Calculated properties

MnCu5(001) [P2/m], 6.3-Å-thick slab by PBE → magnetic moment 0.65 μB per atom
Fe5Ni(010) [Cmmm], 12.1-Å-thick slab by PBE → magnetic moment 2.31 μB per atom
CoNiCu2 [Pmm2] by PBE → magnetic moment 0.49 μB per atom
MnBi2Te4 [R-3m] by r2SCAN+D3(BJ) → magnetic moment 0.71 μB per atom
CdMnTe2(10-10) [P-3m1], 11.0-Å-thick slab by PBE (remark: not the ground state) → magnetic moment 1.21 μB per atom
RuFe2Ni [P4/mmm], (110) surface, 4.2 Å film by PBEsol → magnetic moment 1.43 μB per atom
TiFeO3 [R32] by PBE → magnetic moment 0.80 μB per atom
AlFeP2S6, sheet by LAK → magnetic moment 0.30 μB per atom
rutile MoO2(001), 7.9-Å-thick slab by RPBE (remark: doubtful: the cells may differ in a second way, such as a distortion that only some of them made, so their differences needn't come from the stated change) → magnetic moment 0.02 μB per atom
CoCu2(110) [C2/m], 7.1-Å-thick slab by PBEsol → magnetic moment 0.55 μB per atom
CoRu [Cmcm], (001) surface, 11.7 Å film by PBEsol → magnetic moment 0.39 μB per atom
CrF3(10-10) [R-3c], 4.3-Å-thick slab by r2SCAN → magnetic moment 0.75 μB per atom
MgO, (10-10) slab, ~14 Å thick, outermost Mg replaced by Ni by PBEsol → magnetic moment 0.20 μB per atom
B2 HfCo(110), 11.0-Å-thick slab by rev-vdW-DF2 (remark: not the ground state) → magnetic moment 0.00 μB per atom
Co3Fe2Ni [Pmm2] by PW91 → magnetic moment 1.77 μB per atom
Co3Ag3Cu3InPd2 [P3m1] by PBEsol → magnetic moment 0.40 μB per atom
FeCo3 [P-6m2], (11-20) surface, 4.9 Å film by PBEsol (remark: doubtful: the cells may differ in a second way, such as a distortion that only some of them made, so their differences needn't come from the stated change) → magnetic moment 1.98 μB per atom
VNbO4(100) [Imm2], 6.0-Å-thick slab by PBE → magnetic moment 0.33 μB per atom
Mn2Fe3Pt3Ni4 [Pm] by r2SCAN → magnetic moment 1.66 μB per atom
Ru2FePb(110) [Fm-3m], 8.8-Å-thick slab by PBE → magnetic moment 0.95 μB per atom
Co, (0001) slab, ~12 Å thick, outermost Co replaced by Pd by PBE → magnetic moment 1.19 μB per atom
CoAg(11-20) [P-6m2], 9.3-Å-thick slab by optB86b-vdW → magnetic moment 0.82 μB per atom
Fe3Ni2 [C2/m], (100) surface, 17.0 Å film by PBEsol → magnetic moment 1.79 μB per atom
CoNiCu, (100) slab, film thickness ca. 12 Å, {0001} surface in the underlying hexagonal setting by PBEsol → magnetic moment 0.73 μB per atom
B2 CoFe(110), 6.0-Å-thick slab by PBE → magnetic moment 2.30 μB per atom
BiVN2F2(010) [Cmmm], 11.3-Å-thick slab by LDA → magnetic moment 0.11 μB per atom
PrYH6 [P4/mmm] by PBEsol → magnetic moment 0.26 μB per atom
TiCrO4(100) [Cmmm], 9.6-Å-thick slab by PBEsol → magnetic moment 0.33 μB per atom
ferrite (Fe), (111) slab, 7.4-Å-thick slab by PBEsol → magnetic moment 2.57 μB per atom
MnZn [Pm-3m], (110) surface, 8.3 Å film by LDA → magnetic moment 1.49 μB per atom
Co2NiCu(100) [I4/mmm], 6.9-Å-thick slab by PBE → magnetic moment 1.01 μB per atom
FeOCl [Pmmn], 2D slab, 3-layer slab by rVV10 (remark: not the ground state) → magnetic moment 1.34 μB per atom